First-principles data

GaPSe4 (space group I-4) was studied in r²SCAN+rVV10, where its E_above_hull equals 0.0 meV/atom, its atomisation energy per atom equals 3.25 eV per atom and its D_calc equals 4.48 g cm⁻³.
Within r²SCAN+rVV10, Cs2CuI2Cl4 (space group I4/mmm) is found to have an average electron effective mass of 1.00 m₀.
ordered Mg4.5Zn0.5Ga (space group P4/mmm) was studied in r2SCAN, where its perceptual lightness L* equals 93, its CIELAB red-green coordinate a* equals 2, its CIELAB b* (+ yellow, − blue) equals 1 and its chroma C* equals 2.
Within r2SCAN, Y6PtCu5 (space group Cmmm) is found to have a 4d-projected local density of states at the Fermi level per eV per yttrium atom of 0.71, a 5d-projected local density of states at the Fermi level per eV per platinum atom of 0.16 and a 3d-projected local density of states at the Fermi level per eV per copper atom of 0.10.